Q: What does SevenNet-l3i5 (machine-learned potential) give for TiAu₆Ag (C2/m, no. 12)?
A: The formation energy is -0.20 eV atom⁻¹.

Task: estimate the r2SCAN result for InSb (Cmcm, no. 63) ([010], [100] shear strain component = +3%).
Answer: avg. NN distance rNN 2.966 Å, d_min(Sb–first shell) 2.856 Å and maximum distance from Sb to its first-shell neighbors 4.066 Å

Q: What does LDA give for NiTa₂Cl₁₂ (P-1, no. 2) (under uniaxial strain of -3.6% in the [100] direction, other dimensions fixed)?
A: The computed E_gap is 0.72 eV.

Q: What does BLYP give for In₂STe₂ (Imm2, no. 44)?
A: The cell volume per atom is 38.6 Å³ per atom.